Compound & System & Theory & Remark & Result \\
\hline
HCOO on Ru(0001) in the presence of preadsorbed EtCp (1.9 ligands/nm²) & surface cell area 1.59 nm² & r2SCAN+rVV10//rev-vdW-DF2 & the same calculation in rev-vdW-DF2 missed its lab check on clean surfaces; the clean surface's cell may differ in width & coverage-induced change in adsorption energy from the clean surface (positive if weaker) -0.19 eV \\
the reaction SiHBr* → SiBr* + H* on Si-terminated NbSi2(10-12) & - & RPBE//rev-vdW-DF2 & not checked against measurements & surface reaction energy ΔE, each adsorbate in its own cell -0.44 eV \\
glassy SiO₂ of low density & one N2 molecule & PBE0-D3(BJ) on r2SCAN+rVV10 geometries & not checked against measurements; the glass is a bond-switching model & solution energy at the most stable site (relative to the free gas, negative if bound, median of 5 cells) -0.26 eV \\
non-crystalline Al₂O₃ with 7.2 surface OH groups per square nanometer & reaction C4H7O2* + H* → C3H8 + CO2* at a full inhibitor layer of butanoic acid (bound by nPrCOOH + OH* → C4H7O2* + H2O; 4.5 per nm²), 1.11 nm² supercell & transition-state theory on HSE06-D3(BJ)//r2SCAN+rVV10 & r2SCAN+rVV10 missed its lab check on layers' densities and losses; one patch of a glass that a learned potential made; the slab has a lower form; with estimated vibrations & log10 of the forward rate constant in s⁻¹ at 250 °C -12.5 \\